TiTaN2 (space group I41/amd), neutral N vacancy, removed N referred to the pure element; RPBE on rescaled r2SCAN geometries (remark: not checked against measurements; the real crystal is probably full of vacancies, unlike this ideal one); formation energy E_f 1.52 eV